DFT results

formula, system, theory, remark, "σ_peak (O K-edge absorption, 1st of 2 peaks) [Mb]", oxygen K-edge photoabsorption cross section at peak 2 of 2 [Mb]
low-density amorphous structure of InGaZnO4 at 5.24 grams per cubic centimetre, "O atom (neighbours Ga at 2.00 Å (which has 5 O), Zn at 2.03 Å (5 O), Zn at 2.08 Å (4 O), In at 2.10 Å (4 O); 2.91 Å from the defect) at an O vacancy (charge +2; the missing O was bonded to 1 In, 1 Ga and 1 Zn; nearest metals In at 2.6 Å, Zn at 2.9 Å and Zn at 3.4 Å), spectral broadening 1 eV, measured ZnO peak used as the energy calibration standard", r2SCAN with a full core hole, not checked against measurements; a learned potential made the glass; includes a lasting rearrangement of the glass, 0.36, 0.96